First-principles data

We ran DFT (r2SCAN) on a pair made of a chlorine atom occupying a tellurium lattice site and hydrogen in an interstitial position in CdTe (cadmium(II) telluride) (charge 0, Cs symmetry, atom: the defect's H, with 2 Cd as neighbours) and found that its maximum eigenvalue of the atom's 3×3 on-site Hessian block (all other atoms frozen) is 7.64 eV/Å², its second-largest eigenvalue of the single-atom Hessian (all other atoms frozen) is 1.48 eV/Å², its on-site force constant along the softest direction (all other atoms fixed) is 0.73 eV/Å² and its decrease in harmonic zero-point energy on replacing hydrogen with deuterium is 45 meV.
We ran DFT (r2SCAN) on B on Ga's site next to Mn on Ga's site in wurtzite GaN (space group P63mc) (charge +2, Cs symmetry, atom: the defect's B, with 3 N as neighbours) and found that its maximum eigenvalue of the atom's 3×3 on-site Hessian block (all other atoms frozen) is 26.3 eV/Å², its second-largest eigenvalue of the single-atom Hessian (all other atoms frozen) is 25.7 eV/Å² and its on-site force constant along the softest direction (all other atoms fixed) is 15.2 eV/Å².
When a pair made of an arsenic-on-gallium antisite defect and a silicon atom occupying a gallium lattice site in GaAs (gallium monoarsenide) (charge +1, Cs symmetry, atom: the defect's Si, with 4 As as neighbours) is calculated with DFT (r2SCAN) (remark: the cell may be too small), the maximum eigenvalue of the atom's 3×3 on-site Hessian block (all other atoms frozen) is 12.6 eV/Å², the second-largest eigenvalue of the single-atom Hessian (all other atoms frozen) is 12.1 eV/Å² and the on-site force constant along the softest direction (all other atoms fixed) is 11.6 eV/Å².